Calculated properties

[transition-state theory on rev-vdW-DF2//r2SCAN+rVV10] non-crystalline SiO2 with free OH at an areal density of 1.4 nm⁻², etch step (*O)3Si(OH) + HF(g) → (*O)2SiF(OH) + *OH (HF breaking the Si-O back bond), Si site, reactant r(Si-O) = 1.62, 1.63, 1.65, 1.66 Å, rupture of the 1.66 Å bond, A_cell = 1.45 nm² (remark: r2SCAN+rVV10 missed its lab check on barriers; one patch of a glass that a learned potential made; one site of one small amorphous model; the surface is metastable, as it has a lower form): log10 of the rate constant in s⁻¹ for passage from the adsorbed state through the TS at 25 °C = 0.1, log10 of the rate constant in s⁻¹ for passage from the adsorbed state through the TS at 250 °C = 5.1, log10 of the rate constant in s⁻¹ for passage from the adsorbed state through the TS at 600 °C = 7.7
[transition-state theory on RPBE//r2SCAN+rVV10] clean (001) surface of germanium with 2×1 periodicity, reaction Sb(CH3)3(g) → Sb(CH3)2* + CH3* (dissociative adsorption; the two halves go to facing atoms of two dimer rows) at whichever two nearby dimer atoms give the lowest path (bare Ge and bare Ge), periodic surface cell, 2.56 nm² (remark: r2SCAN+rVV10 missed its lab check on barriers): common logarithm of the rate constant in s⁻¹ for the adsorbed reactant to cross the barrier at 300 °C = 1.0, common logarithm of the rate constant in s⁻¹ for the adsorbed reactant to cross the barrier at 400 °C = 2.7, common logarithm of the rate constant in s⁻¹ for the adsorbed reactant to cross the barrier at 500 °C = 3.9
[transition-state theory on r2SCAN+rVV10] NH2/NH-terminated β-Si3N4(0001) (6.0 and 6.0 nm⁻², respectively), reaction N-H* + Al(OMe)3 → N-Al(OMe)2* + MeOH (first ligand exchange), slab area 1.50 nm² per cell (remark: this method missed its lab check on barriers; a higher saddle may lie on the way; a lower path may exist): lg(k/s⁻¹) for passage over the barrier from the adsorbed state at 100 °C = -7.1, lg(k/s⁻¹) for passage over the barrier from the adsorbed state at 200 °C = -3.3, lg(k/s⁻¹) for passage over the barrier from the adsorbed state at 300 °C = -0.8, lg(k/s⁻¹) for passage over the barrier from the adsorbed state at 400 °C = 1.0